DFT results

According to r2SCAN meta-GGA, AlCa3N [Pm-3m] (spin-orbit: if heavy) has a r2SCAN resistivity of a square wire of width 8 nm at 300 K, including any spin-orbit correction of 31.0 μΩ-cm.

According to r2SCAN meta-GGA, Al5CoY [P4/mmm] (spin-orbit: if heavy) has a r2SCAN resistivity of a square wire of width 8 nm at 300 K, including any spin-orbit correction of 20.4 μΩ-cm.

According to r2SCAN meta-GGA, Pd2B [Pnnm] has a r2SCAN resistivity of a square wire of width 8 nm at 300 K, including any spin-orbit correction of 18.0 μΩ-cm, a r2SCAN Drude scattering time τ of electrons at 300 K, including any SOC correction of 12.8 fs, a Ziman resistivity ρ_e-ph at T = 77 K (r²SCAN plus SOC correction, if any) of 2.11 μΩ-cm, a Drude plasma energy at the r2SCAN level, with any correction for the spin-orbit interaction of 5.84 eV, a temperature coefficient of the phonon-limited resistivity at 300 K (r2SCAN, with any spin-orbit correction) of 0.369 % per K and a ratio of the resistivity along the least conductive direction to that along the most conductive of 2.96.

According to r2SCAN meta-GGA, H-phase AlTi2C has a r2SCAN resistivity of a square wire of width 8 nm at 300 K, including any spin-orbit correction of 16.9 μΩ-cm, a r2SCAN Drude scattering time τ of electrons at 300 K, including any SOC correction of 27.8 fs, a Ziman resistivity ρ_e-ph at T = 77 K (r²SCAN plus SOC correction, if any) of 0.66 μΩ-cm, a Drude plasma energy at the r2SCAN level, with any correction for the spin-orbit interaction of 3.95 eV, a temperature coefficient of the phonon-limited resistivity at 300 K (r2SCAN, with any spin-orbit correction) of 0.449 % per K and a ρ_max/ρ_min over directions (r2SCAN, SOC-corrected where applicable) of 3.92.

According to r2SCAN meta-GGA, GaTi3C2 [P63/mmc] (spin-orbit: if heavy) has a r2SCAN resistivity of a square wire of width 8 nm at 300 K, including any spin-orbit correction of 25.4 μΩ-cm.

According to r2SCAN meta-GGA, BaB3C12N3H [P-6] (spin-orbit: if heavy) has a r2SCAN resistivity of a square wire of width 8 nm at 300 K, including any spin-orbit correction of 14.7 μΩ-cm.

According to r2SCAN meta-GGA, Ag6PdLi [Fm-3m] (spin-orbit: if heavy) has a r2SCAN resistivity of a square wire of width 8 nm at 300 K, including any spin-orbit correction of 23.0 μΩ-cm.

At the r2SCAN meta-GGA level, Mo4Ti3C7 [R3m] shows a r2SCAN resistivity of a square wire of width 8 nm at 300 K, including any spin-orbit correction of 47.8 μΩ-cm, a r2SCAN Drude scattering time τ of electrons at 300 K, including any SOC correction of 30.2 fs, a Ziman resistivity ρ_e-ph at T = 77 K (r²SCAN plus SOC correction, if any) of 1.43 μΩ-cm, a Drude plasma energy at the r2SCAN level, with any correction for the spin-orbit interaction of 2.30 eV, a phonon-limited temperature coefficient of resistivity α (300 K) of 0.512 % per K and a ρ_max/ρ_min over directions (r2SCAN, SOC-corrected where applicable) of 6.18.

At the r2SCAN meta-GGA level, InTi2P [P63/mmc] (spin-orbit: if heavy) shows a r2SCAN resistivity of a square wire of width 8 nm at 300 K, including any spin-orbit correction of 37.0 μΩ-cm.

According to r2SCAN meta-GGA, Be2Zr5ScB10 [Amm2] (spin-orbit: if heavy) has a r2SCAN resistivity of a square wire of width 8 nm at 300 K, including any spin-orbit correction of 21.1 μΩ-cm.

According to r2SCAN meta-GGA, Sc4KB4O2N [P-3m1] (spin-orbit: if heavy) has a r2SCAN resistivity of a square wire of width 8 nm at 300 K, including any spin-orbit correction of 68.0 μΩ-cm.

According to r2SCAN meta-GGA, LiTiB4 [P6/mmm] (spin-orbit: if heavy) has a r2SCAN resistivity of a square wire of width 8 nm at 300 K, including any spin-orbit correction of 21.7 μΩ-cm.

According to r2SCAN meta-GGA, Mo3N2 [R-3m] (spin-orbit: if heavy) has a r2SCAN resistivity of a square wire of width 8 nm at 300 K, including any spin-orbit correction of 38.1 μΩ-cm.

At the r2SCAN meta-GGA level, L12 Ga3Sc (spin-orbit: if heavy) shows a r2SCAN resistivity of a square wire of width 8 nm at 300 K, including any spin-orbit correction of 25.3 μΩ-cm.

At the r2SCAN meta-GGA level, NiP3 [Im-3] (spin-orbit: if heavy) shows a r2SCAN resistivity of a square wire of width 8 nm at 300 K, including any spin-orbit correction of 87.1 μΩ-cm.

At the r2SCAN meta-GGA level, Zn7Pd6 [Immm] (spin-orbit: if heavy) shows a r2SCAN resistivity of a square wire of width 8 nm at 300 K, including any spin-orbit correction of 13.5 μΩ-cm.

According to r2SCAN meta-GGA, ScTi2B2N2 [R-3m] (spin-orbit: if heavy) has a r2SCAN resistivity of a square wire of width 8 nm at 300 K, including any spin-orbit correction of 29.7 μΩ-cm.

At the r2SCAN meta-GGA level, Rh2P [Fm-3m] (spin-orbit: if heavy) shows a r2SCAN resistivity of a square wire of width 8 nm at 300 K, including any spin-orbit correction of 16.0 μΩ-cm.

At the r2SCAN meta-GGA level, Be3Co4Ti [P4/mmm] (spin-orbit: if heavy) shows a r2SCAN resistivity of a square wire of width 8 nm at 300 K, including any spin-orbit correction of 13.6 μΩ-cm.

At the r2SCAN meta-GGA level, Cu4YSi3 [P4/mmm] (spin-orbit: if heavy) shows a r2SCAN resistivity of a square wire of width 8 nm at 300 K, including any spin-orbit correction of 21.6 μΩ-cm.

According to r2SCAN meta-GGA, Al9Co2Sr [P6/mmm] (spin-orbit: if heavy) has a r2SCAN resistivity of a square wire of width 8 nm at 300 K, including any spin-orbit correction of 24.0 μΩ-cm and an electronic thermal conductivity at 300 K of 60.00 W/m-K.

At the r2SCAN meta-GGA level, Mo [Im-3m] shows a r2SCAN resistivity of a square wire of width 8 nm at 300 K, including any spin-orbit correction of 14.1 μΩ-cm, a r2SCAN Drude scattering time τ of electrons at 300 K, including any SOC correction of 11.9 fs, a Ziman resistivity ρ_e-ph at T = 77 K (r²SCAN plus SOC correction, if any) of 0.59 μΩ-cm, a Drude plasma energy at the r2SCAN level, with any correction for the spin-orbit interaction of 8.67 eV, a temperature coefficient of the phonon-limited resistivity at 300 K (r2SCAN, with any spin-orbit correction) of 0.381 % per K and a ρ_max/ρ_min over directions (r2SCAN, SOC-corrected where applicable) of 1.00.

At the r2SCAN meta-GGA level, ZrSiSe [P4/nmm] (spin-orbit: if heavy) shows a r2SCAN resistivity of a square wire of width 8 nm at 300 K, including any spin-orbit correction of 88.6 μΩ-cm.

At the r2SCAN meta-GGA level, zeta-Nb4C3 (spin-orbit: if heavy) shows a r2SCAN resistivity of a square wire of width 8 nm at 300 K, including any spin-orbit correction of 43.7 μΩ-cm.

According to r2SCAN meta-GGA, Ba2N [R-3m] (spin-orbit: if heavy) has a r2SCAN resistivity of a square wire of width 8 nm at 300 K, including any spin-orbit correction of 69.5 μΩ-cm.

At the r2SCAN meta-GGA level, Rh3B2 [R-3c] (spin-orbit: if heavy) shows a r2SCAN resistivity of a square wire of width 8 nm at 300 K, including any spin-orbit correction of 26.3 μΩ-cm.

According to r2SCAN meta-GGA, Zr3B3N [Cmcm] (spin-orbit: if heavy) has a r2SCAN resistivity of a square wire of width 8 nm at 300 K, including any spin-orbit correction of 56.9 μΩ-cm.

According to r2SCAN meta-GGA, ordered ScSe0.5S0.5 [P63/mmc] (spin-orbit: if heavy) has a r2SCAN resistivity of a square wire of width 8 nm at 300 K, including any spin-orbit correction of 58.5 μΩ-cm.

At the r2SCAN meta-GGA level, TiScN2 [R-3m] (spin-orbit: if heavy) shows a r2SCAN resistivity of a square wire of width 8 nm at 300 K, including any spin-orbit correction of 28.8 μΩ-cm and an electron–phonon resistivity ρ_e-ph at 300 K times mass density of 74.4 μΩ cm g/cm³.

At the r2SCAN meta-GGA level, Al2GaY [P4/mmm] (spin-orbit: if heavy) shows a r2SCAN resistivity of a square wire of width 8 nm at 300 K, including any spin-orbit correction of 26.7 μΩ-cm.

According to r2SCAN meta-GGA, AlMoB MAB phase (spin-orbit: if heavy) has a r2SCAN resistivity of a square wire of width 8 nm at 300 K, including any spin-orbit correction of 23.6 μΩ-cm.

At the r2SCAN meta-GGA level, Y3RhO [Pnma] (spin-orbit: if heavy) shows a r2SCAN resistivity of a square wire of width 8 nm at 300 K, including any spin-orbit correction of 224.9 μΩ-cm.